First-principles data

[r2SCAN meta-GGA] NbNiSi (space group Pnma), (001) surface, 14.0 Å film: surface formation energy = 2.9 J/m^2
[r2SCAN+SOC] Pd3Ag5 (space group Cmmm): electronic density of states near the Fermi level (within about 0.4 eV) = 0.356 states/eV per atom
[r2SCAN meta-GGA] CdCl2F2Rb2 (space group I4/mmm), (100)-oriented surface, 11.4 Å film: ionization potential (IP) = 6.3 eV
[r2SCAN+D4] tetragonal cerium dicarbide, (110)-oriented surface, 15.7 Å film: surface formation energy = 0.9 J/m^2